* InAl4Sb5 in Imm2, +3% biaxial strain in the (001) plane: PBEsol elastic strain energy 12.02 meV atom⁻¹, mean in-plane stress σ∥ (positive = tensile) 2.061 GPa
* 1T-HfSe2, (0001) in-plane biaxial strain of -3.6%, no out-of-plane cell relaxation: rVV10 elastic strain energy 30.76 meV atom⁻¹, mean in-plane stress σ∥ (positive = tensile) -5.595 GPa